First-principles data

DFT (LDA) predicts that V$_{2}$WMoS$_{8}$ (space group Pmm2, No. 25) (+1.6% biaxial strain parallel to (010)) has a near-Fermi-level density of states (DOS, window half-width ≈ 0.4 eV) of 0.457 states/eV per atom.

DFT-PBE predicts that Zr4Si5P3 (space group Pm) has a near-Fermi-level density of states (DOS, window half-width ≈ 0.4 eV) of 0.358 states/eV per atom.

DFT-PBEsol gives TaV3O8 (space group Cmmm) (-1.6% biaxial strain in the (100) plane) (remark: doubtful: the average over energy may be far from the value at the Fermi level itself, and can even change the other way) a near-Fermi-level density of states (DOS, window half-width ≈ 0.4 eV) of 0.408 states/eV per atom and a near-E$_{F}$ spin polarization of 78.45 %.

rev-vdW-DF2 gives Sn$_{3}$GeTe$_{8}$ (space group P2/m, No. 10) a near-Fermi-level density of states (DOS, window half-width ≈ 0.4 eV) of 0.633 states/eV per atom.

rev-vdW-DF2 gives Ta$_{3}$AlC$_{2}$ MAX phase a near-Fermi-level density of states (DOS, window half-width ≈ 0.4 eV) of 0.198 states/eV per atom.

DFT-r2SCAN predicts that LaThRu$_{6}$B$_{4}$ (space group P6/mmm, No. 191) (-3% biaxial strain parallel to (10-10)) has a near-Fermi-level density of states (DOS, window half-width ≈ 0.4 eV) of 0.651 states/eV per atom, an E(ε) − E(0) of 31.91 meV atom⁻¹ and an average in-plane stress (tensile positive) of -13.16 GPa.

DFT (LDA) predicts that Sn3Si5 (space group Cm) has a near-Fermi-level density of states (DOS, window half-width ≈ 0.4 eV) of 0.115 states/eV per atom.

DFT-r2SCAN predicts that TaW$_{3}$S$_{7}$Se (space group P3m1, No. 156) (shear strain of +4.5% between the [1-100] and [0001] directions) has a near-Fermi-level density of states (DOS, window half-width ≈ 0.4 eV) of 0.169 states/eV per atom.

AM05 predicts that Hf$_{8}$C$_{3}$N$_{3}$ (space group C2/m, No. 12) (+2% biaxial strain parallel to (001)) has a near-Fermi-level density of states (DOS, window half-width ≈ 0.4 eV) of 0.428 states/eV per atom.

LAK predicts that IrCo (space group R-3m) has a near-Fermi-level density of states (DOS, window half-width ≈ 0.4 eV) of 1.002 states/eV per atom and a largest atomic spin magnetic moment of 2.036 Bohr magnetons.

DFT-PBEsol predicts that CaMg14Ta (space group P-6m2) has a near-Fermi-level density of states (DOS, window half-width ≈ 0.4 eV) of 0.593 states/eV per atom.

DFT-PBEsol predicts that ReW₃S₇Te (space group P3m1, #156) has a near-Fermi-level density of states (DOS, window half-width ≈ 0.4 eV) of 0.162 states/eV per atom.